tin bismuth arsenide (Sn3Bi2As6) (space group R3m) by r2SCAN+rVV10 => calculated density 7.41 g/cm³
ordered CoSb0.75As0.25 (space group Pmm2) by r2SCAN => calculated density 8.78 g/cm³
yttrium iridium sulfide (Y7IrS5) (space group Cmc21) by r2SCAN => calculated density 5.52 g/cm³
intermetallic SrMg3Ag (space group P21/m) by r2SCAN (remark: elastically unstable) => calculated density 3.41 g/cm³
barium copper iron fluoride (Ba2CuFe2F14) (space group C2/c) by r2SCAN+U (remark: elastically unstable) => calculated density 4.38 g/cm³
manganese aluminum oxide (Mn2AlO4) (space group Pnma) by r2SCAN+U => calculated density 4.25 g/cm³
silver manganese fluoride (AgMnF6) (space group I4/mmm) by r2SCAN+U => calculated density 3.62 g/cm³
CuGe4Te5 (space group I4/mmm) by r2SCAN+rVV10 => calculated density 6.67 g/cm³
CuMoTeO6 (space group P-421m) by r2SCAN+rVV10 => calculated density 5.51 g/cm³
ZrRuZn2 (space group Pmmn) by r2SCAN (remark: elastically unstable) => calculated density 8.62 g/cm³
Y2MgAu3Zn4 (space group P-4m2) by r2SCAN => calculated density 9.08 g/cm³
intermetallic AgGa2Al3 (space group C2/m) by r2SCAN => calculated density 5.50 g/cm³
gadolinium molybdenum oxide (GdMoO4) (space group I41/amd) by r2SCAN+U => calculated density 5.95 g/cm³
K3NdP2S8 (space group P21/c) by r2SCAN+rVV10 => calculated density 2.67 g/cm³
strontium scandium titanium oxide (Sr2ScTiO6) (space group C2/m) by r2SCAN => calculated density 4.73 g/cm³
C12H14N2 (space group P21) by r2SCAN+rVV10 => calculated density 1.26 g/cm³
rubidium copper chloride (Rb2CuCl7) (space group I4/mmm) by r2SCAN+rVV10 (remark: elastically unstable) => calculated density 2.96 g/cm³
CuZnP2O7 (space group C2) by r2SCAN => calculated density 4.22 g/cm³
Y2Ti2Si2C (space group I4/mmm) by r2SCAN => calculated density 4.41 g/cm³
vanadium ruthenium germanide (VRu4Ge3) (space group I4/mmm) by r2SCAN => calculated density 10.3 g/cm³
C10H8Br2CuN2 (space group C2/c) by r2SCAN+rVV10 => calculated density 2.42 g/cm³
La4IrAsTe2 (space group P2/m) by r2SCAN+rVV10 => calculated density 7.17 g/cm³
ordered Ba0.375Sr0.625 (space group Cmmm) by r2SCAN => calculated density 2.97 g/cm³
manganese indium oxide (Mn2InO4) (space group I41/amd) by r2SCAN+U => calculated density 5.62 g/cm³
orthorhombic perovskite potassium niobium oxide by r2SCAN => calculated density 4.59 g/cm³; vs experiment: density 4.62 g/cm³ (distorted perovskite)
barium tantalum oxide (BaTa6O16) (space group Amm2) by r2SCAN => calculated density 8.14 g/cm³
barium niobium fluoride (BaNbF6) (space group R-3m) by r2SCAN => calculated density 4.70 g/cm³
C10H12FeN6O2PdS4 (space group P-1) by r2SCAN+rVV10 => calculated density 2.04 g/cm³
YZr2Co9 (space group R-3m) by r2SCAN => calculated density 8.07 g/cm³
NH4PbI3 (space group Pnma) by r2SCAN+rVV10 => calculated density 4.79 g/cm³
strontium platinum gold germanide (Sr2Pt4AuGe3) (space group P-4m2) by r2SCAN => calculated density 11.3 g/cm³
strontium rhodium iridium antimonide (Sr2RhIr3Sb4) (space group P-4m2) by r2SCAN => calculated density 10.1 g/cm³